Calculated properties

When CdBa₄Te₅ in I4/mmm is calculated with rSCAN (remark: doubtful: it includes the strain energy of another functional's geometry), the ΔH_f is -1.66 eV per atom.
When Ta₃CN₂ in Ima2 is calculated with HSE (remark: doubtful: it includes the strain energy of another functional's geometry), the ΔH_f is -1.01 eV per atom.